compound  symmetry  case  theory  remark  result  experimental value
Ca3Ni7B2  R-3m, no. 166  -  r2SCAN, for the best-conducting or the mean polarisation  above a zero of ε1 at 0.64 eV that is too damped to count  energy of the lowest plasmon for the best-conducting or the mean polarisation 9.55 eV  -
LiHg2GaSe4  I-4  -  r2SCAN+rVV10, averaged at 300 K  -  mean hole mass 0.84 mₑ  -
TiFeP  Pnma  -  r²SCAN  -  density 6.12 g/cm³; cohesive energy 5.22 eV/atom; states at Fermi level 0.455 per eV per atom  -
K2HgO2  I4/mmm  -  HSE  -  static permittivity 6.4  -
SrTh2N2F4  I4/mmm  -  HSE  -  theoretical least direct gap 4.17 eV  -
zinc blende ZnSe  F-43m, no. 216  -  r²SCAN  -  energy of formation -0.85 eV per atom  formation enthalpy -38 kcal/mol (298 K)
NaMgBi  P63mc, no. 186  -  r2SCAN+rVV10  -  density 5.16 g/cm³; energy above competing phases 35 meV/atom; cohesive energy 2.32 eV/atom  -
Ba3Al2Si2  Immm, no. 71  -  r²SCAN  -  plasma energy in r2SCAN 2.13 eV; resistivity at 300 K of a square wire 8 nm wide in r2SCAN 53.3 μΩ cm; phonon-limited resistivity at 77 K by Ziman's formula in r2SCAN 14.65 μΩ cm; rise of the phonon-limited resistivity with temperature at 300 K in r2SCAN 0.36 % per K; Drude lifetime of the electrons at 300 K 12.3 fs; ratio of the highest to the lowest resistivity by direction in r2SCAN 22.59  -
LaSnH  Cmcm, no. 63  -  r²SCAN  -  energy of formation -0.83 eV per atom  -
SrBiCl  P4/nmm, no. 129  -  r2SCAN+rVV10  -  density 6.11 g/cm³; energy above competing phases 63 meV/atom; cohesive energy 3.70 eV/atom; states at Fermi level 0.10 per eV per atom  -
Ti3InC2  R3m  -  GGA-PBEsol  -  phonon-limited resistivity at 300 K along the best direction 10.03 μΩ cm; ratio of the highest to the lowest resistivity by direction 4.28; phonon-limited resistivity at 77 K by Ziman's formula 1.14 μΩ cm; rise of the phonon-limited resistivity with temperature at 300 K 0.44 % per K; Drude lifetime of the electrons at 300 K 41.3 fs; plasma energy in PBEsol 2.96 eV  -
Ir2BeSi  Fm-3m, no. 225  -  isotropic Eliashberg theory in r2SCAN  -  superconducting temperature by isotropic Eliashberg theory in r2SCAN 0.0 K  -
ScMoSi  P4/nmm, no. 129  -  GGA-PBEsol  -  net moment 0.00 μB per atom  -
CsRbSeO4  P-3m1, no. 164  -  PBEsol, harmonic  -  lowest optical phonon at Γ (negative if imaginary) by PBEsol -30 cm⁻¹; highest phonon at Γ without the LO shift by PBEsol 881 cm⁻¹; lowest phonon among the waves that double the cell (negative if imaginary) by PBEsol -32 cm⁻¹; most imaginary phonon (negative, or 0 if there is none) by PBEsol -32 cm⁻¹; top of the phonon spectrum by PBEsol 913 cm⁻¹  -
TlVOF4  P4, no. 75  -  at 0 K, r2SCAN  -  largest clamped Pockels coefficient r 4.10 pm/V; largest clamped n³r 20.7 pm/V; clamped n³r over the permittivity along the field in the best direction 1.60 pm/V  -
SrMg2Cl6  P-31m, no. 162  -  r2SCANh  -  energy of formation -2.40 eV per atom  -
NiGaAl  F-43m, no. 216  -  r²SCAN  -  share of sunlight that a flat surface absorbs 26 %; plasmonic quality −ε1/ε2 at 633 nm 1.15; reflectance at 633 nm 67 %; transmittance of daylight through a film 10 nm thick 47 %; contrast of the reflectance between polarisations at 633 nm 0 points; mean ε2 of the transitions between bands from 800 to 2500 nm 15.6  -
Na2Al2O(BO3)2  P-31c  -  r²SCAN  -  electronic permittivity 2.39; lowest optical vibration -67 cm⁻¹; highest vibration at Γ, with the longitudinal shift 1413 cm⁻¹  -
calcite (CaCO3)  -  temperature: 300  Boltzmann equation in PET-MAD, on a structure that the potential relaxed and DFT didn't  -  mean lattice thermal conductivity at 300 K by the Boltzmann equation in a learned potential 3.53 W/(m K); lattice thermal conductivity in its best direction at 300 K by the Boltzmann equation in a learned potential 3.86 W/(m K); lattice thermal conductivity in its worst direction at 300 K by the Boltzmann equation in a learned potential 3.36 W/(m K); ratio of the best direction's lattice thermal conductivity to the worst's at 300 K by the Boltzmann equation in a learned potential 1.15; mean lattice thermal conductivity with one isotope of each element at 300 K by the Boltzmann equation in a learned potential 3.54 W/(m K); mean width of the phonons, as a share of their frequency, at 300 K by the Boltzmann equation in a learned potential 4.8 %  thermal conductivity 3.6 W/(m K) (calcite, 298 K, average of literature measurements, mostly 20-35 C)
Pd5InSb  P4/mmm, no. 123  wavelength: 633, thickness: 10  GGA-PBE  -  chroma C* 7; share of sunlight that a flat surface absorbs 34 %; transmittance of daylight through a film 10 nm thick 26 %; width of the hyperbolic range of photon energy 0.00 eV; contrast of the reflectance between polarisations at 633 nm 1 points  -
AlPS4  I222  -  HSE  -  theoretical least direct gap 3.77 eV  -
Zr6AuBi  Pm-3, no. 200  -  GGA-PBEsol  -  logarithmic mean energy of the phonons that couple 14.8 meV; London penetration depth without defects 70 nm; coherence length without defects 912 nm; product of λ and the phonons' mean square energy 117 meV²  -
SrPH  R3m, no. 160  -  r²SCAN  -  theoretical least direct gap 2.06 eV  -
ZrVGa  Cmcm, no. 63  -  r²SCAN  -  lowest plasma frequency of any direction 2.41 eV; highest plasma frequency of any direction 2.51 eV; Fermi velocity 2.20 10⁵ m/s; resistivity times mean free path 19.7 10⁻¹⁶ Ω m²; resistivity times mean free path, along the best axis 18.7 10⁻¹⁶ Ω m²; resistivity times mean free path, along the worst axis 20.8 10⁻¹⁶ Ω m²  -